Calculated properties

With PBEsol, we obtain for RbMgP [No. 129] (on the lattice of KMgP) a calculated energy gap of 1.61 eV.

Calculations on L12 Ni3Al with vdW-DF2 (remark: without LO-TO splitting) yield a highest-frequency Γ mode without LO–TO splitting of 286 cm⁻¹.

Calculations on Sc2ZrIn [No. 123] with LAK yield a D(E) averaged from about 0.4 eV below to about 0.4 eV above EF of 0.836 states/eV per atom.

With r2SCAN, we obtain for MgSeO4 [No. 31] a volume per atom of 11.7 Å³ per atom.

With PBEsol, we obtain for Zr4Nb4Al3Ga [No. 38] a unit-cell edge length a of 5.446 Å, a b lattice parameter of 5.446 Å, a length of lattice vector c of 15.23 Å, a calculated density of 6.523 g cm⁻³ and a mean nearest-neighbor separation of 2.776 Å.

Calculations on IrRhZnGa [No. 216] with PBEsol yield a D(E) averaged from about 0.2 eV below to about 0.2 eV above EF of 0.248 states/eV per atom, an average Fermi velocity of 9.009 10⁵ m/s, an isotropic shear modulus μ (Hill approximation) of 100.4 GPa, an E_VRH of 262.9 GPa, a C11 of 336.0 GPa and a C12 of 175.7 GPa.

Calculations on NH4At [Imm2] (-1% biaxial strain in the (001) plane) with N12 yield a lowest optical phonon frequency at Γ (imaginary shown as negative) of 34.94 cm⁻¹, a mean high-frequency relative permittivity of 3.013 and an isotropically averaged refractive index n(λ → ∞) of 1.736.

Calculations on Mg4Zn3HgAs4 [No. 1] with PBEsol yield a bulk modulus K of 53 GPa.

Calculations on IrPdNi2Si2 [No. 99] with RPA@r²SCAN yield a formation energy from the elements of -0.52 eV atom⁻¹.

Calculations on Ca2In3GaTe8 [No. 6] (+1.2% biaxial strain in the (010) plane) with HSE06 yield a volume per atom of 34.5 Å³ per atom.

Calculations on Pd5AlGe [No. 123] with PBEsol yield a volume per atom of 15.0 Å³ per atom.

Calculations on Na3Ag3Sb2 [No. 166] with r2SCAN yield a calculated direct gap Eg,dir of 0.860 eV.

Calculations on BaMnWO6 [P312] (-1% uniaxial strain along [11-20]) with evGW@r²SCAN yield a calculated energy gap of 4.61 eV.

Calculations on BaMgSi [Pnma] with HSE06 yield a calculated energy gap of 0.37 eV.

Calculations on HgGeF6 [No. 148] with PET-MAD-S 1.6 (machine-learned potential) yield a formation energy from the elements of -2.29 eV atom⁻¹.

Calculations on Sr2NCl [No. 194] (on the lattice of Ca2NCl) with optPBE-vdW yield a calculated direct gap Eg,dir of 1.653 eV.